Calculated properties

At the HISS level, neutral N<sub>i</sub> in TiPdIn in P6<sub>3</sub>/mmc (36-atom cell) shows a mean density of states in a window of roughly ±0.4 eV centred on E<sub>F</sub> of 0.428 states/eV per atom.

At the r²SCAN level, AgZn7Ga4 in P-3m1 shows a mean density of states in a window of roughly ±0.4 eV centred on E<sub>F</sub> of 0.257 states/eV per atom.

At the GGA-PBEsol level, a (101)-oriented surface of CsCuF<sub>3</sub> in P4/mbm (8.4 Å film) (remark: doubtful) shows a surface energy γ of 0.31 J/m^2.

According to r2SCAN+rVV10, Cd<sub>Ag</sub> (3-fold site) in Ag<sub>4</sub>TeO<sub>4</sub>S in P2<sub>1</sub>3 (1 in 16) has a theoretical largest eigenvalue gap in the neighborhood of the Fermi level of 1.154 eV and a theoretical energy gap between occupied and unoccupied states of 0.000 eV.

According to HSE06+D3(BJ), Hf2Sn3S9Se in Cm has a theoretical direct band gap of 1.961 eV.

According to optPBE-vdW, Zr<sub>Hf</sub> (site 1 of 2) in MgHf<sub>4</sub>Se<sub>8</sub> in R-3m (1 in 8) has a mean density of states in a window of roughly ±0.4 eV centred on E<sub>F</sub> of 0.349 states/eV per atom.

At the GGA-PBEsol level, a (10-10)-oriented surface of Cu<sub>3</sub>Sn in P6<sub>3</sub>/mmc (9.5 Å film) (remark: doubtful) shows a mean density of states in a window of roughly ±0.2 eV centred on E<sub>F</sub> of 0.363 states/eV per atom.

According to r2SCAN+SOC, a neutral Cu vacancy in BaCu2Al3 in Cmcm (24-atom cell) has a mean density of states in a window of roughly ±0.4 eV centred on E<sub>F</sub> of 0.309 states/eV per atom.

According to HSE, a (010)-oriented surface of ordered In<sub>0.8</sub>Ga<sub>0.2</sub>P<sub>0.8</sub>As<sub>0.2</sub> in Imm2 (6.2 Å film) has a VBM depth below vacuum of 5.42 eV.

According to r²SCAN, a (100)-oriented film of Pd<sub>5</sub>Ni<sub>7</sub> (about 12 Å thick ({10-12} on the underlying hexagonal axes), with Fe for the outermost Pd) has a work function φ of 4.63 eV.

At the r²SCAN level, Hf<sub>Sc</sub> in ScRuGa<sub>5</sub> in P4/mmm (1 in 4) shows an a of 4.201 Å, a unit-cell parameter c of 6.668 Å, an average distance from the dopant site to its 14 nearest neighbors of 2.974 Å and a change in average atomic volume of -0.288 %.

At the LAK level, a (001)-oriented surface of K<sub>2</sub>TlBr<sub>3</sub> in Immm (20.9 Å film) shows a VBM depth below vacuum of 5.30 eV.

According to GGA-PBEsol, neutral Va<sub>Se</sub> in ScGeSe in P4/nmm (24-atom cell) has a mean density of states in a window of roughly ±0.4 eV centred on E<sub>F</sub> of 0.338 states/eV per atom.

At the HSE12s level, a (11-20)-oriented surface of PbMn<sub>2</sub>Cl<sub>6</sub> in P-31m (9.7 Å film) shows an E<sub>vac</sub> − E<sub>CBM</sub> of 3.24 eV.

At the HSE level, a (110)-oriented surface of Nb<sub>3</sub>Au<sub>2</sub> in I4/mmm (7.2 Å film) shows a theoretical E<sub>gap</sub> of 0.00 eV.

According to optPBE-vdW, Ni<sub>4</sub>Au<sub>2</sub>Sn<sub>7</sub> in C2/m has a mean density of states in a window of roughly ±0.4 eV centred on E<sub>F</sub> of 0.392 states/eV per atom.